At the DFT-HSE06 level, cubic Nb-Mn-Ga compound NbMn2Ga in Fm-3m (ferromagnetically ordered) (remark: doubtful) shows a formation enthalpy of -0.12 eV atom⁻¹.

At the revTPSS level, tetragonal Pt5ZnP (platinum zinc phosphide) in P4/mmm (pressurized to 10 GPa) shows a DOS within ~0.2 eV of EF of 0.424 states/eV per atom.

At the DFT-PBEsol level, cubic Mg-Er-Ir compound MgErIr4 in F-43m shows a volume per atom of 16.8 Å^3/atom.

According to PET-OMAD-S (machine-learned potential), rhombohedral Ti-Cu-Al compound Ti2CuAl2 in R3m (uniaxial strain ε = +2% along [0001]) has an E(ε) − E(0) of 2.980 meV per atom and a uniaxial stress σ (positive in tension) of 2.975 GPa.